compound & space group & case & functional & remark & result \\
\hline
MgRh2Si & Cmcm & (001)-oriented surface, 7.0 Å thick & PBEsol+DMFT & - & largest persistent d-electron local moment in the paramagnet 0.048 μ_B; maximum equal-time d-shell moment 1.091 μ_B; quasiparticle mass renormalization 1.083 \\
B20 RuGe & - & substitutional Li impurity at the Ru site, 25% Li doping & PBEsol+DMFT & - & largest persistent d-electron local moment in the paramagnet 0.130 μ_B; maximum equal-time d-shell moment 1.460 μ_B \\
Ba2MnO3 & C2/c & substitutional F impurity at the O site (site 2 of 4), substituted fraction x = 1/12 & PBEsol+DMFT & not the ground state & largest persistent d-electron local moment in the paramagnet 4.759 μ_B; maximum equal-time d-shell moment 4.784 μ_B \\
MgScTiS4 & Imma & - & PBEsol+DMFT & - & largest persistent d-electron local moment in the paramagnet 0.816 μ_B; maximum equal-time d-shell moment 1.522 μ_B \\
CaCo2Si2 & - & (100)-cut slab, approximately 10 Å thick & PBEsol+DMFT & - & largest persistent d-electron local moment in the paramagnet 0.315 μ_B; maximum equal-time d-shell moment 1.365 μ_B; quasiparticle mass renormalization 1.364 \\
Fe2GeO5 & Cmcm & (010)-oriented surface, 9.8 Å thick & PBEsol+DMFT & - & largest persistent d-electron local moment in the paramagnet 4.721 μ_B; maximum equal-time d-shell moment 4.747 μ_B \\
RuRh3Co2 & P3m1 & - & PBEsol+DMFT & - & largest persistent d-electron local moment in the paramagnet 1.011 μ_B; maximum equal-time d-shell moment 1.743 μ_B; quasiparticle mass renormalization 1.998 \\
B2 MnPd & Pm-3m & - & PBEsol+DMFT & - & largest persistent d-electron local moment in the paramagnet 3.908 μ_B; maximum equal-time d-shell moment 3.992 μ_B \\